First-principles data

The (110) surface plane of tetragonal Cs₂HgO₂ (I4/mmm) (12.8 Å film) was studied in HSE06@PBE, where its electron affinity equals 1.3 eV.
Within r2SCAN, the (110) surface of zinc-blende GaBi (F-43m) (11.2 Å film) is found to have an electron affinity of 4.0 eV.
The (100) surface of BiCuSeO (P4/nmm) (7.9 Å film) was studied in r2SCAN, where its electron affinity equals 3.7 eV.
The (010) surface plane of monoclinic MgCdZn₂O₄ (Cm) (8.3 Å film) was studied in PBE+D3(BJ), where its electron affinity equals 4.2 eV.
Within rev-vdW-DF2, a two-dimensional crystal of monoclinic HfPtS₄ (P2/m) (2 layers) is found to have an electron affinity of 5.2 eV.
Within PBEsol, the (110) surface of zinc-blende BP (F-43m) (11.2 Å film) is found to have an electron affinity of 5.4 eV.
Within LDA, the (11-20) surface plane of trigonal CdZnSe₂ (P3m1) (8.3 Å film) is found to have an electron affinity of 4.1 eV.
Within HSEsol, a two-dimensional crystal of rhombohedral HfZrN₂I₂ (R3m) (1 layer) (remark: doubtful) is found to have an electron affinity of 4.0 eV.
Within PBE0@PBE, a two-dimensional crystal of orthorhombic Ge₂TeSe (Pmc2₁) (2 layers) (remark: doubtful: the cells may differ in a second way, such as a distortion that only some of them made, so their differences needn't come from the stated change) is found to have an electron affinity of 3.2 eV.
Within WC, the (11-20) surface plane of trigonal Ga₃PAsSb (P3m1) (8.2 Å film) is found to have an electron affinity of 4.0 eV.
The (100) surface plane of orthorhombic InAl₂P₂As (Imm2) (4.0 Å film) was studied in PBEsol, where its electron affinity equals 3.8 eV.
Within LDA, the (010) surface plane of monoclinic GeSi₂N₄ (P2₁/m) (4.4 Å film) is found to have an electron affinity of 5.5 eV.
Within optB88-vdW, a two-dimensional crystal of trigonal TiS₂ (P-3m1) (1 layer) is found to have an electron affinity of 5.8 eV.
The (110) surface plane of CaO (10.2 Å film) was studied in PBE0@PBE, where its electron affinity equals 1.0 eV. When CaO (Fm-3m) is measured, the electron affinity is 0.8 eV (approximate).
The (001) surface plane of monoclinic AlPO₄ (P2₁) (4.5 Å film) was studied in revPBE+D3(BJ), where its electron affinity equals 2.5 eV.
The (010) surface plane of monoclinic ZrO₂ (P2₁/c) (5.2 Å film) was studied in LDA, where its electron affinity equals 1.9 eV. Experimentally, ZrO2 (phase not stated) has an electron affinity of 2.4 eV.
The (100) surface of HfO2 (Pca21) (5.2 Å film) was studied in PBEsol, where its electron affinity equals 3.3 eV. Experimentally, HfO2 (phase not stated) has an electron affinity of 2.5 eV.
Within PBE, the (100) surface plane of orthorhombic In₂Ga₃P₅ (Imm2) (4.0 Å film) is found to have an electron affinity of 3.7 eV.
Within PBE+D3(BJ), a two-dimensional crystal of trigonal Ga₂TeSe (P3m1) (2 layers) is found to have an electron affinity of 3.9 eV.
Within PBEsol, a two-dimensional crystal of 1T-PtSe₂ (1 layer) is found to have an electron affinity of 4.4 eV.
Within PBEsol, a (0001) film of Al2O3 (about 9 Å thick) is found to have an electron affinity of 1.8 eV.
The (010) surface plane of orthorhombic Ga₃AsSb₂ (Imm2) (19.0 Å film) was studied in PBE, where its electron affinity equals 4.2 eV.
Within r2SCAN+SOC, the (100) surface of HfNbO4 (Pmmn) (7.1 Å film) is found to have an electron affinity of 3.1 eV.
Within PBE, the (010) surface plane of monoclinic BaS₂ (C2/c) (7.2 Å film) is found to have an electron affinity of 2.4 eV.